bilayer of BiTeBr (Te-Bi-Br from the bottom) midway between AbC AcB and AbC BaC stacking, stacking order: bottom → top, anions: uppercase | HSE06-D3(BJ) on r2SCAN+rVV10 geometries (remark: not checked against measurements; sensitive to the layer spacing, which this method didn't relax) | energy measured from that of the AbC AcB stacking sequence 27.63 meV per unit cell
AbC CbA-stacked HfSSe/HfS2 heterobilayer with HfSSe on top, ordered S-Hf-Se from the bottom, stacking listed bottom to top, anions in uppercase, layers strained to a common in-plane lattice constant | LDA (remark: not checked against measurements) | energy measured from that of the AbC AcB stacking sequence 45.56 meV per unit cell | interlayer distance between facing atomic planes 3.367 angstrom | electrostatic potential step Δφ across the slab (vacuum above minus below) -34.9 mV